DFT results

orthorhombic HfO2 (Pca21, #29), H at an interstitial site next to F substituting for O, charge -2, at a 3-fold site of O, C1 symmetry, atom: the defect's F, with 1 H, 3 Hf and 5 O as neighbours
functional: r2SCAN
highest local vibrational mode (LVM) frequency with only this atom allowed to move: 412 1/cm
Einstein wavenumber along the intermediate principal axis (all other atoms fixed): 352 1/cm
Einstein-oscillator wavenumber ν̃_E for one atom vibrating along its axis of smallest force constant in an otherwise rigid lattice: 275 1/cm

α-cristobalite SiO2(101) at a single-silanol coverage of 4.9 groups/nm², etch step (*O)3SiBr + HF(g) → (*O)3SiF + HBr(g) (HF replacing Br), 1.63 nm² slab model
functional: transition-state theory on RPBE//r2SCAN+rVV10
remark: r2SCAN+rVV10 missed its lab check on barriers
base-10 logarithm of the first-order rate constant in s⁻¹ for reaction of the adsorbed reactant at 25 °C: -14.2
base-10 logarithm of the first-order rate constant in s⁻¹ for reaction of the adsorbed reactant at 250 °C: -2.8
base-10 logarithm of the first-order rate constant in s⁻¹ for reaction of the adsorbed reactant at 600 °C: 3.3